Crystal & System & Method & Electron affinity [eV] & observed \\
\hline
wurtzite lithium iodide & (10-10)-oriented surface, 4.0 Å film & PBE+D3(BJ) & 1.80 & LiI (Fm-3m): electron affinity = 1.4 eV \\